Calculations on tetragonal AlLiP2 [No. 113] with r2SCANh yield a theoretical smallest valence-to-conduction band separation at the same k-point of 2.29 eV, a volumetric mass density of 2.15 g/cm³ and an energy above the convex hull of competing phases of 191 meV per atom.

With PBE, we obtain for CeNiAl4 [Cmcm] a volumetric mass density of 4.79 g/cm³, an energy above the convex hull of competing phases of -16 meV per atom, an energy of cohesion of 4.35 eV/atom and a Fermi-level density of states of 0.80 per eV per atom.